Computed values

SiC (#186), (4,3) stacking fault on (0001), polytype 6H (Ramsdell), Zhdanov stacking sequence running towards the Si face / r2SCAN meta-GGA / expansion normal to the fault: -0.003 Å / step in an electron's potential energy across the fault (going towards the cation face): -0.046 eV
ZnSe (#216), coherent twin interface on the (111) plane, rotational twin, 2% biaxial compressive strain in-plane / r2SCAN meta-GGA / expansion normal to the fault: 0.009 Å / step in an electron's potential energy across the fault (going towards the cation face): -0.001 eV
Os (#194), (0001) I2 intrinsic stacking fault, 3% compressive strain normal to the plane, including the work done against the constant normal stress / r2SCAN meta-GGA (remark: rough) / expansion normal to the fault: 0.08 Å
Cu (#225), extrinsic stacking fault (ESF) on (111) / r2SCAN meta-GGA (remark: rough) / expansion normal to the fault: 0.01 Å